Simulation summary

According to LDA, Ag2Cu4AsPS8 (Pm) has a hole mass (harmonic mean over directions) of 0.630 m_e.
According to HSE06, PbLaAuSeTe2 (Cmcm) has a theoretical smallest direct gap of 1.369 eV.
According to SCAN+rVV10, Ni2Ga2Pb (P-3m1) has a formation energy of -0.09 eV per atom.
According to r2SCAN, NaLaIn2Cl6 (R3) (remark: without LO-TO splitting) has a highest zone-center phonon of 257 cm⁻¹.
At the r²SCAN+D3(BJ)-ATM level, Zn2PBr (I-42d) (-1.5% [001] uniaxial strain) shows a static dielectric constant of 12.1.
According to HISS, Pd2InAl (P4/mmm) has a volume of 15.7 Å³ per atom.
At the r2SCAN level, CuBC4N4 (copper(I) tetracyanoborate) (P-43m) ((111)-plane biaxial strain: -2.4%) shows a static dielectric constant of 3.3.
At the PET-OMat-S (machine-learned potential) level, W2CoRu5 (I4/mmm) shows a volume of 14.0 Å³ per atom.
At the PBEsol level, MgPb2Se3 (P-3m1) (+2.4% biaxial strain in the (0001) plane, other dimensions held) shows an electron effective mass of 0.13 electron masses.
At the HSE06 level, Pb5CdS5Se (P3m1) (+2% uniaxial strain along [0001]) shows a mean transverse strain of -0.575 %.
At the r2SCAN level, ordered MgS0.8Te0.2 (I-4m2) shows an elastic Debye temperature of 311.9 K.
At the SevenNet-l3i5 (machine-learned potential) level, Sr2Mn2OS2F2 (I4/mmm) shows a lowest optical phonon at the zone centre (negative if imaginary) of -77.21 cm⁻¹.